Calculated properties

formula  method  remark  transition-state energy relative to the adsorbed reactant [eV]
the reaction Mo(OH)Cl3* → MoCl3* + OH* on Mo(110)  optB88-vdW//rev-vdW-DF2  the same calculation in rev-vdW-DF2 missed its lab check; the path may rise further; only an estimate, as no saddle converged; further bonds break past the saddle; the top lies below the separated reactants or products  0.24